{"compound": "methylated amorphous SiO2 (a model of SiOCH), with 2.8 Si-CH3 and 1.4 OH per nm²", "system": "reaction O-H* + RuCpEt(CO)2 → O-Ru(C5H5)(CO)2* + C2H6 (RuCpEt(CO)2 = dicarbonyl(cyclopentadienyl)(ethyl)ruthenium) at a full inhibitor layer of acetic acid (bound by AcOH + OH* → C2H3O2* + H2O; 0.7 per nm²), 1.45 nm² cell, gas at 10 Pa", "method": "transition-state theory on r2SCAN+rVV10", "remark": "not checked against measurements; one patch of a glass that a learned potential made; the slab may have a lower form; with estimated vibrations", "log10 of the site-normalised net rate (s⁻¹) at 150 °C, parallel reactions not considered": -22.0, "log10 of the site-normalised net rate (s⁻¹) at 250 °C, parallel reactions not considered": -18.0, "log10 of the site-normalised net rate (s⁻¹) at 350 °C, parallel reactions not considered": -15.3}
{"compound": "a-HfO2 (6.7 OH/nm²)", "system": "methoxo(methyl)bis(methylcyclopentadienyl)hafnium adsorbed on a full inhibitor layer of acetylacetone (enol) (bound by Hacac + OH* → C5H7O2* + H2O; 3.3 per nm²), 1.19 nm² supercell", "method": "rev-vdW-DF2//r2SCAN+rVV10", "remark": "not checked against measurements; one patch of a glass that a learned potential made", "molecular adsorption energy (negative if bound) [eV]": -0.67}